First-principles data

| formula | space group | method | remark | result |
|---|---|---|---|---|
| InBa3Cl3F6 | P63/m | r²SCAN | - | maximum phonon frequency 460 cm⁻¹; average phonon frequency 190 cm⁻¹; equivalent Debye temperature for the first phonon frequency moment 364 K; maximum phonon gap width Δω_max 51 cm⁻¹; zero-point energy 35.3 meV per atom; mass-specific isochoric heat capacity at 298 K 0.398 J/g·K |
| RuCoAcO6 | P312 | r2SCAN+U | has imaginary modes; may be too low, without LO-TO splitting | maximum phonon frequency 716 cm⁻¹ |
| V3GaZn2O8 | R-3 | r2SCAN+U | - | maximum phonon frequency 704 cm⁻¹; maximum ωLO(Γ) 684 cm⁻¹; average phonon frequency 377 cm⁻¹; equivalent Debye temperature for the first phonon frequency moment 723 K; maximum phonon gap width Δω_max 0 cm⁻¹; zero-point energy 70.1 meV per atom |
| InAg2F6 | P21/c | r²SCAN | has imaginary modes; may be too low, without LO-TO splitting | maximum phonon frequency 474 cm⁻¹ |
| GaNbCo2 | Fm-3m | r²SCAN | - | maximum phonon frequency 273 cm⁻¹; average phonon frequency 194 cm⁻¹; equivalent Debye temperature for the first phonon frequency moment 371 K; maximum phonon gap width Δω_max 0 cm⁻¹; zero-point energy 36.0 meV per atom; mass-specific isochoric heat capacity at 298 K 0.330 J/g·K |
| In2Se5 | Cc | r2SCAN+rVV10 | - | maximum phonon frequency 254 cm⁻¹; maximum ωLO(Γ) 253 cm⁻¹; average phonon frequency 131 cm⁻¹; equivalent Debye temperature for the first phonon frequency moment 250 K; maximum phonon gap width Δω_max 13 cm⁻¹; zero-point energy 24.3 meV per atom |
| IrFeLaO6 | P312 | r2SCAN+U | has imaginary modes; may be too low, without LO-TO splitting | maximum phonon frequency 728 cm⁻¹ |
| Ag4I3Br | I-42m | r2SCAN+rVV10 | - | maximum phonon frequency 137 cm⁻¹; maximum ωLO(Γ) 137 cm⁻¹; average phonon frequency 79 cm⁻¹; equivalent Debye temperature for the first phonon frequency moment 151 K; maximum phonon gap width Δω_max 13 cm⁻¹; zero-point energy 14.6 meV per atom |
| Ca3Pd4Ge4 | Immm | r²SCAN | - | maximum phonon frequency 260 cm⁻¹; average phonon frequency 141 cm⁻¹; equivalent Debye temperature for the first phonon frequency moment 270 K; maximum phonon gap width Δω_max 9 cm⁻¹; zero-point energy 26.2 meV per atom; mass-specific isochoric heat capacity at 298 K 0.314 J/g·K |
| SrK2P2O6 | C2/m | r²SCAN | - | maximum phonon frequency 1159 cm⁻¹; maximum ωLO(Γ) 1158 cm⁻¹; average phonon frequency 389 cm⁻¹; equivalent Debye temperature for the first phonon frequency moment 746 K; maximum phonon gap width Δω_max 248 cm⁻¹; zero-point energy 72.4 meV per atom |
| thenardite-type cadmium orthosilicate | - | r²SCAN | - | maximum phonon frequency 975 cm⁻¹; maximum ωLO(Γ) 971 cm⁻¹; average phonon frequency 381 cm⁻¹; equivalent Debye temperature for the first phonon frequency moment 730 K; maximum phonon gap width Δω_max 254 cm⁻¹; zero-point energy 70.8 meV per atom |
| NaGeNbO5 | P21/c | r²SCAN | - | maximum phonon frequency 948 cm⁻¹; average phonon frequency 374 cm⁻¹; equivalent Debye temperature for the first phonon frequency moment 717 K; maximum phonon gap width Δω_max 122 cm⁻¹; zero-point energy 69.5 meV per atom; mass-specific isochoric heat capacity at 298 K 0.557 J/g·K |
| olivine-type sodium tetrafluoroberyllate | - | r²SCAN | - | maximum phonon frequency 940 cm⁻¹; maximum ωLO(Γ) 940 cm⁻¹; average phonon frequency 331 cm⁻¹; equivalent Debye temperature for the first phonon frequency moment 636 K; maximum phonon gap width Δω_max 203 cm⁻¹; zero-point energy 61.6 meV per atom |
| Be3Cd4Si3O12Te | P-43n | r²SCAN | - | maximum phonon frequency 1024 cm⁻¹; average phonon frequency 454 cm⁻¹; equivalent Debye temperature for the first phonon frequency moment 870 K; maximum phonon gap width Δω_max 103 cm⁻¹; zero-point energy 84.4 meV per atom; mass-specific isochoric heat capacity at 298 K 0.437 J/g·K |
| Y6N5 | C2/m | r²SCAN | - | maximum phonon frequency 512 cm⁻¹; average phonon frequency 277 cm⁻¹; equivalent Debye temperature for the first phonon frequency moment 532 K; maximum phonon gap width Δω_max 19 cm⁻¹; zero-point energy 51.6 meV per atom; mass-specific isochoric heat capacity at 298 K 0.386 J/g·K |
| layered perovskite potassium tetrafluoronickelate(II) | - | r2SCAN+U | - | maximum phonon frequency 525 cm⁻¹; maximum ωLO(Γ) 510 cm⁻¹; average phonon frequency 218 cm⁻¹; equivalent Debye temperature for the first phonon frequency moment 419 K; maximum phonon gap width Δω_max 0 cm⁻¹; zero-point energy 40.6 meV per atom |
| LiSiBO4 | I-4 | r²SCAN | - | maximum phonon frequency 1182 cm⁻¹; maximum ωLO(Γ) 1182 cm⁻¹; average phonon frequency 586 cm⁻¹; equivalent Debye temperature for the first phonon frequency moment 1124 K; maximum phonon gap width Δω_max 93 cm⁻¹; zero-point energy 108.9 meV per atom |
| LiScF4 | I41/a | r²SCAN | - | maximum phonon frequency 649 cm⁻¹; maximum ωLO(Γ) 649 cm⁻¹; average phonon frequency 322 cm⁻¹; equivalent Debye temperature for the first phonon frequency moment 618 K; maximum phonon gap width Δω_max 0 cm⁻¹; zero-point energy 59.9 meV per atom |
| MnAg2TeO6 | R3 | r2SCAN+U | - | maximum phonon frequency 670 cm⁻¹; maximum ωLO(Γ) 663 cm⁻¹; average phonon frequency 342 cm⁻¹; equivalent Debye temperature for the first phonon frequency moment 656 K; maximum phonon gap width Δω_max 81 cm⁻¹; zero-point energy 63.6 meV per atom |
| Fe2Na3Cl8 | C2/m | r2SCAN+U+rVV10 | has imaginary modes; may be too low, without LO-TO splitting | maximum phonon frequency 368 cm⁻¹ |
| Ba2Te3 | P-1 | r2SCAN+rVV10 | - | maximum phonon frequency 147 cm⁻¹; maximum ωLO(Γ) 147 cm⁻¹; average phonon frequency 80 cm⁻¹; equivalent Debye temperature for the first phonon frequency moment 153 K; maximum phonon gap width Δω_max 0 cm⁻¹; zero-point energy 14.8 meV per atom |
| CrNb3(PO4)6 | R3 | r2SCAN+U | - | maximum phonon frequency 1296 cm⁻¹; maximum ωLO(Γ) 1296 cm⁻¹; average phonon frequency 509 cm⁻¹; equivalent Debye temperature for the first phonon frequency moment 976 K; maximum phonon gap width Δω_max 241 cm⁻¹; zero-point energy 94.6 meV per atom |
| Sr2Mn2O5 | Pbam | r2SCAN+U | - | maximum phonon frequency 734 cm⁻¹; maximum ωLO(Γ) 732 cm⁻¹; average phonon frequency 312 cm⁻¹; equivalent Debye temperature for the first phonon frequency moment 599 K; maximum phonon gap width Δω_max 16 cm⁻¹; zero-point energy 58.1 meV per atom |
| PtO2 | Pa-3 | r²SCAN | has imaginary modes; may be too low, without LO-TO splitting | maximum phonon frequency 718 cm⁻¹ |